Crystal  Space group  Method  Result  experiment
Ta4MoC4  P3m1  r²SCAN  calculated density 13.56 g/cc; energy relative to the most stable decomposition products 35 meV/atom; cohesive energy per atom 8.13 eV per atom; D(E_F) 0.41 per eV per atom  -
AuGaLi₂  F4̄3m  r²SCAN  calculated density 7.93 g/cc; energy relative to the most stable decomposition products -27 meV/atom; cohesive energy per atom 2.88 eV per atom; D(E_F) 0.28 per eV per atom  -
wurtzite InSb  P6₃mc  r2SCAN+rVV10  calculated density 5.65 g/cc; energy relative to the most stable decomposition products 11 meV/atom; cohesive energy per atom 2.90 eV per atom  InSb (cubic, F-43m): density = 5.789 g/cm³ (single crystal, 298 K); InSb (zincblende, F-43m): cohesive energy = 128 kcal/mol
BiLuO₆Sr₂  P2₁/c  r2SCAN+rVV10  calculated density 7.57 g/cc; energy relative to the most stable decomposition products -60 meV/atom; cohesive energy per atom 5.56 eV per atom  -
Cu₄Mo₅O₁₇  P1̄  r²SCAN  calculated density 5.35 g/cc; energy relative to the most stable decomposition products 1 meV/atom; cohesive energy per atom 5.26 eV per atom  -
Cu2HgSnTe2Se2  C2  r2SCAN+rVV10  calculated density 6.62 g/cc; energy relative to the most stable decomposition products 24 meV/atom; cohesive energy per atom 3.07 eV per atom  -
S₂Sc₃Te₂  C2/m  r2SCAN+rVV10  calculated density 4.59 g/cc; energy relative to the most stable decomposition products 47 meV/atom; cohesive energy per atom 5.22 eV per atom; D(E_F) 0.29 per eV per atom  -
Ba6ThO8  Fm-3m  r²SCAN  calculated density 5.93 g/cc; energy relative to the most stable decomposition products 32 meV/atom; cohesive energy per atom 5.75 eV per atom  -
Cu₁₈P₁₈Sr₁₇Zn  C2  HSE  calculated density 4.83 g/cc; energy relative to the most stable decomposition products 28 meV/atom  -
AlCaO₄Y  I4mm  r2SCAN+rVV10  calculated density 4.71 g/cc; energy relative to the most stable decomposition products 16 meV/atom; cohesive energy per atom 6.67 eV per atom  -
Bi₃CuZr₅  P6₃/mcm  r²SCAN  calculated density 9.66 g/cc; energy relative to the most stable decomposition products -67 meV/atom; cohesive energy per atom 4.83 eV per atom; D(E_F) 0.50 per eV per atom  -
Rh₃Y₇  P6₃mc  r²SCAN  calculated density 5.94 g/cc; energy relative to the most stable decomposition products 6 meV/atom; cohesive energy per atom 5.12 eV per atom; D(E_F) 0.62 per eV per atom  -
Mg3Rh2Cu  Cmmm  r2SCAN+rVV10  calculated density 6.48 g/cc; energy relative to the most stable decomposition products -10 meV/atom; cohesive energy per atom 3.91 eV per atom; D(E_F) 0.19 per eV per atom  -
CeCoGa  C2/m  GGA-PBEsol  calculated density 8.47 g/cc; energy relative to the most stable decomposition products -118 meV/atom; D(E_F) 0.83 per eV per atom  -
C₆₄O₆₄Ru₁₅Sn  C2/m  r2SCAN+rVV10  calculated density 2.58 g/cc; energy relative to the most stable decomposition products 278 meV/atom; cohesive energy per atom 6.07 eV per atom  -
Fe7Si4O16  P21/c  r²SCAN  calculated density 4.30 g/cc; energy relative to the most stable decomposition products 90 meV/atom; cohesive energy per atom 5.69 eV per atom  -
sulvanite Cu₃NbSe₄  -  r2SCAN+rVV10  calculated density 5.63 g/cc; energy relative to the most stable decomposition products -72 meV/atom; cohesive energy per atom 4.32 eV per atom  -
CdIn2GeN4  I-42m  r2SCAN+rVV10  calculated density 6.88 g/cc; energy relative to the most stable decomposition products 12 meV/atom; cohesive energy per atom 3.88 eV per atom  -
AlLiO₄Ti  P4₃22  r²SCAN  calculated density 3.55 g/cc; energy relative to the most stable decomposition products 34 meV/atom; cohesive energy per atom 6.13 eV per atom  -
ILa₄Si₂  R3̄m  r2SCAN+rVV10  calculated density 5.11 g/cc; energy relative to the most stable decomposition products 99 meV/atom; cohesive energy per atom 4.84 eV per atom; D(E_F) 0.40 per eV per atom  -
AuBaGe₃Sr  Fmmm  r²SCAN  calculated density 6.67 g/cc; energy relative to the most stable decomposition products 3 meV/atom; cohesive energy per atom 3.87 eV per atom; D(E_F) 0.15 per eV per atom  -
BF₃Mg₃O₃  P6₃/m  r2SCAN+rVV10  calculated density 3.05 g/cc; energy relative to the most stable decomposition products -18 meV/atom; cohesive energy per atom 5.68 eV per atom  density = 2.96 g/cm³ (nocerine)
Ca₂IrLa  Cmcm  r2SCAN+rVV10  calculated density 5.50 g/cc; energy relative to the most stable decomposition products 7 meV/atom; cohesive energy per atom 4.46 eV per atom; D(E_F) 0.46 per eV per atom  -
Nd₂O₇Ru₂  Fd3̄m  r²SCAN  calculated density 7.16 g/cc; energy relative to the most stable decomposition products 1 meV/atom  -
Ca₂InSn  Amm2  r²SCAN  calculated density 4.23 g/cc; energy relative to the most stable decomposition products 7 meV/atom; cohesive energy per atom 3.15 eV per atom; D(E_F) 0.24 per eV per atom  -
fluorite-type Cl₂Sr  Fm3̄m  r²SCAN  calculated density 3.08 g/cc; cohesive energy per atom 4.32 eV per atom  density = 3.052 g/cm³ (cubic, 298 K), cohesive energy = 295.2 kcal/mol
BaFSe  C2/m  r²SCAN  calculated density 5.28 g/cc; energy relative to the most stable decomposition products -5 meV/atom; cohesive energy per atom 4.73 eV per atom  -
Sc23Al40AsO96  C222  r²SCAN  calculated density 3.88 g/cc; energy relative to the most stable decomposition products 39 meV/atom; cohesive energy per atom 6.63 eV per atom  -
Mn₃MoNi₁₂  Im3̄m  r²SCAN  calculated density 8.87 g/cc; energy relative to the most stable decomposition products 16 meV/atom; cohesive energy per atom 4.60 eV per atom; D(E_F) 0.72 per eV per atom  -
wurtsalt ZnZrN2  P3m1  r²SCAN  calculated density 6.24 g/cc; energy relative to the most stable decomposition products -57 meV/atom; cohesive energy per atom 5.31 eV per atom  -
CScTa  P3̄m1  r²SCAN  calculated density 8.55 g/cc; energy relative to the most stable decomposition products 4 meV/atom; cohesive energy per atom 7.17 eV per atom; D(E_F) 0.36 per eV per atom  -
rock-salt OZn  Fm3̄m  r²SCAN  calculated density 6.95 g/cc; cohesive energy per atom 3.69 eV per atom  density = 6.91 g/cm³ (rock salt); OZn (hexagonal, P63mc): cohesive energy = 724 kJ/mol (atomization energy at 0 K)